Q: What does r²SCAN give for RbZnBP<sub>2</sub>O<sub>8</sub> in P-1 (temp. 300 K)?
A: The median group velocity of heat-carrying phonons along the direction of highest thermal conductivity is 1.6 km s⁻¹ and the τ<sub>median</sub> of heat carriers along the axis of largest κ is 2.8 ps.

Task: estimate the r2SCAN+rVV10 result for Sr<sub>2</sub>SiSe<sub>2</sub>S<sub>2</sub> in P2<sub>1</sub>/m.
Answer: theoretical electronic band gap 2.70 eV

Task: estimate the r2SCAN+U result for Zn<sub>2</sub>Mn<sub>2</sub>Nb<sub>2</sub>O<sub>9</sub> in P-3c1.
Answer: zinc phonon band centre 159 cm-1, manganese phonon band centre 188 cm-1, niobium phonon band centre 252 cm-1 and oxygen phonon band centre 421 cm-1

Task: estimate the r2SCAN and r2SCAN+rVV10 result for K<sub>2</sub>SiAs<sub>2</sub> in Ibam.
Answer: ion-clamped dielectric constant 5.62, ionic permittivity 3.70, index of refraction (n) 2.37, Δn 0.584, normal-incidence reflectivity from ε<sub>∞</sub> 0.165 and electronic polarizability α<sub>e</sub> 21.0 Å³ per formula unit